Computed values

Compound & Space group & System & Theory & Computed band gap Eg [eV] \\
\hline
Mg2Hf2SbAs & Cmcm & +1% biaxial strain in the (001) plane & HSE & 0.00 \\
Ga4Ti2Hf & Immm, #71 & - & GGA-PBEsol & 0.00 \\
MnCrV6 & Cmmm, #65 & - & GGA-PBEsol & 0.00 \\
SiHF3 & P63 & at 2 GPa & r2SCAN+D3(BJ) & 9.19 \\
SnGe3O8 & C2/m, #12 & +2% strain along the [100] axis, no transverse cell relaxation & DFT-LDA & 1.04 \\
LaYSn2Sb2O12 & P31m & - & r2SCAN0 & 4.63 \\
Ga4AlP3As2 & Imm2 & - & SCAN & 1.59 \\
C3H6N10Se3 & P1, #1 & under 2 GPa & HSE06+D3(BJ) & 0.77 \\
MoSnSe4 & Cm, #8 & - & PBEsol+DMFT & 0.00 \\
Ta7Ru & I4/mmm & - & r2SCAN+SOC & 0.00 \\
SnVW2Se8 & P3m1, #156 & - & DFT-LDA & 0.00 \\
hexagonal tungsten mononitride & P-6m2, #187 & uniaxially strained by +1.5% along [0001] & HSE & 0.00 \\
carbon diselenide (CSe2) & P42/mnm, #136 & under 3 GPa & HSEsol & 1.93 \\
Al6GaSb4As3 & R3m, #160 & - & evGW0@r2SCAN & 1.32 \\
antiperovskite Sr3GeO & Pnma, #62 & +1.5% biaxial strain parallel to (001), zero out-of-plane strain & sX-LDA & 0.49 \\
In3Al2PSb4 & C2 & +3% biaxial strain in the (001) plane, other dimensions held & GW (G0W0@r2SCAN) & 0.71 \\